Computed values

PBEsol+DMFT run on La2MnIr4As3 (P-4m2), substitutional Ge impurity at the As site (4-fold site), 1 of 9 replaced (remark: not the ground state) finished: largest lasting moment of a d shell in the paramagnet = 3.489 μB, largest instantaneous moment of a d shell = 3.665 μB
PBEsol+DMFT run on Hf2ZrTaFe8 (P3m1), Y substituting for Hf (next to 12 Fe, 3 Hf and 1 Ta), 25% Y finished: largest lasting moment of a d shell in the paramagnet = 1.054 μB, largest instantaneous moment of a d shell = 2.086 μB
PBEsol+DMFT run on CoAuIn (P3m1), (11-20) surface plane, film thickness 6.7 Å finished: largest lasting moment of a d shell in the paramagnet = 1.544 μB, largest instantaneous moment of a d shell = 1.807 μB
PBEsol+DMFT run on PdNi4, slab model of the (110) surface, slab thickness ca. 8 Å, Miller indices {210} referred to the underlying cubic lattice finished: largest lasting moment of a d shell in the paramagnet = 0.856 μB, largest instantaneous moment of a d shell = 1.041 μB, mass enhancement of the quasiparticles = 3.366
PBEsol+DMFT run on YMnPdSi2 (I-4m2), (100) surface plane, film thickness 4.0 Å finished: largest lasting moment of a d shell in the paramagnet = 3.531 μB, largest instantaneous moment of a d shell = 3.669 μB
PBEsol+DMFT run on Ti3RuCu2 (P4/mmm), neutral vacant Ru site, 24 atoms per supercell finished: largest lasting moment of a d shell in the paramagnet = 0.598 μB, largest instantaneous moment of a d shell = 1.747 μB
PBEsol+DMFT run on Sc2Fe3Ir (R-3m) finished: largest lasting moment of a d shell in the paramagnet = 1.386 μB, largest instantaneous moment of a d shell = 2.196 μB
PBEsol+DMFT run on Fe3Ni4Ga (Fmmm) finished: largest lasting moment of a d shell in the paramagnet = 2.150 μB, largest instantaneous moment of a d shell = 2.537 μB
PBEsol+DMFT run on MnCo2Ge (Fm-3m), substitutional Ru impurity at the Mn site, 1 of 8 replaced finished: largest lasting moment of a d shell in the paramagnet = 3.437 μB, largest instantaneous moment of a d shell = 3.611 μB
PBEsol+DMFT run on Nb4ZnSnC2 (P-6m2), (11-20) surface plane, film thickness 4.8 Å finished: largest lasting moment of a d shell in the paramagnet = 0.112 μB, largest instantaneous moment of a d shell = 1.708 μB, mass enhancement of the quasiparticles = 1.092
PBEsol+DMFT run on La3Fe5O12 garnet finished: largest lasting moment of a d shell in the paramagnet = 4.731 μB, largest instantaneous moment of a d shell = 4.756 μB
PBEsol+DMFT run on CaNbIr2Al (I-4m2) finished: largest lasting moment of a d shell in the paramagnet = 0.156 μB, largest instantaneous moment of a d shell = 1.723 μB, mass enhancement of the quasiparticles = 1.045
PBEsol+DMFT run on Cr2Si2O7 (C2/m) (remark: not the ground state) finished: largest lasting moment of a d shell in the paramagnet = 2.951 μB, largest instantaneous moment of a d shell = 3.075 μB
PBEsol+DMFT run on SrCo2Al9 (P6/mmm), substitutional Fe impurity at the Co site, 1 of 4 replaced finished: largest lasting moment of a d shell in the paramagnet = 0.189 μB, largest instantaneous moment of a d shell = 1.591 μB
PBEsol+DMFT run on Rh2CoAl4 (P4/mmm), substitutional Ir impurity at the Rh site (site 1 of 2), 1 of 8 replaced finished: largest lasting moment of a d shell in the paramagnet = 0.270 μB, largest instantaneous moment of a d shell = 1.381 μB
PBEsol+DMFT run on Mn2PtCu (F222) (remark: not the ground state) finished: largest lasting moment of a d shell in the paramagnet = 3.777 μB, largest instantaneous moment of a d shell = 3.893 μB
PBEsol+DMFT run on Cr3Ru (P4/mmm), W substituting for Cr (13-fold site), 1 in 24 finished: largest lasting moment of a d shell in the paramagnet = 0.479 μB, largest instantaneous moment of a d shell = 2.061 μB
PBEsol+DMFT run on Y3Pd2Mg (P4/mmm) finished: largest lasting moment of a d shell in the paramagnet = 0.020 μB, largest instantaneous moment of a d shell = 0.753 μB, mass enhancement of the quasiparticles = 1.005
PBEsol+DMFT run on VMo4Si10 (I4/mmm), Sb substituting for Si (site 5 of 5), 10% Sb finished: largest lasting moment of a d shell in the paramagnet = 0.090 μB, largest instantaneous moment of a d shell = 1.792 μB
PBEsol+DMFT run on Co5NiAg2 (Cm) finished: largest lasting moment of a d shell in the paramagnet = 1.200 μB, largest instantaneous moment of a d shell = 1.720 μB
PBEsol+DMFT run on VPd2NiGe2 (P-4m2), (001) surface, 13.3 Å film finished: largest lasting moment of a d shell in the paramagnet = 1.544 μB, largest instantaneous moment of a d shell = 2.350 μB
PBEsol+DMFT run on HfTi3CrN4 (Cm) finished: largest lasting moment of a d shell in the paramagnet = 1.022 μB, largest instantaneous moment of a d shell = 2.200 μB, mass enhancement of the quasiparticles = 1.799
PBEsol+DMFT run on FeRh2Al3 (P4/mmm), (101) surface plane, film thickness 8.3 Å finished: largest lasting moment of a d shell in the paramagnet = 1.221 μB, largest instantaneous moment of a d shell = 2.012 μB, mass enhancement of the quasiparticles = 2.305
PBEsol+DMFT run on cubic perovskite TlMnCl3 (Pm-3m), Fe substituting for Mn, 1 in 6 finished: largest lasting moment of a d shell in the paramagnet = 4.842 μB, largest instantaneous moment of a d shell = 4.858 μB
PBEsol+DMFT run on Ni8SnAs2 (P-1) finished: largest lasting moment of a d shell in the paramagnet = 0.118 μB, largest instantaneous moment of a d shell = 0.987 μB, mass enhancement of the quasiparticles = 1.475
PBEsol+DMFT run on Co2PtPd (P4/mmm) finished: largest lasting moment of a d shell in the paramagnet = 1.799 μB, largest instantaneous moment of a d shell = 1.943 μB
PBEsol+DMFT run on VW4CN4 (P3m1), neutral W antisite on the vanadium site, 40 atoms per supercell finished: largest lasting moment of a d shell in the paramagnet = 0.128 μB, largest instantaneous moment of a d shell = 1.722 μB
PBEsol+DMFT run on Ta3NiS6 (P6322), substitutional Mn impurity at the Ni site, 1 of 4 replaced (remark: doubtful: the result may owe much to the strain of another method's geometry) finished: largest lasting moment of a d shell in the paramagnet = 1.623 μB, largest instantaneous moment of a d shell = 2.294 μB
PBEsol+DMFT run on Pd2Ni6N (Fm-3m), (111) surface plane, film thickness 8.4 Å finished: largest lasting moment of a d shell in the paramagnet = 0.494 μB, largest instantaneous moment of a d shell = 1.074 μB, mass enhancement of the quasiparticles = 2.306
PBEsol+DMFT run on CrCo3 (Pm-3m), (111) surface plane, film thickness 8.0 Å finished: largest lasting moment of a d shell in the paramagnet = 1.217 μB, largest instantaneous moment of a d shell = 2.534 μB, mass enhancement of the quasiparticles = 1.824
PBEsol+DMFT run on PdF3 (P321), substitutional Cu impurity at the Pd site (site 1 of 2), 1 of 9 replaced finished: largest lasting moment of a d shell in the paramagnet = 1.729 μB, largest instantaneous moment of a d shell = 1.846 μB
PBEsol+DMFT run on Ru2CoCuAl2 (P4/mmm), (110) surface, 6.1 Å film finished: largest lasting moment of a d shell in the paramagnet = 0.454 μB, largest instantaneous moment of a d shell = 1.535 μB, mass enhancement of the quasiparticles = 1.537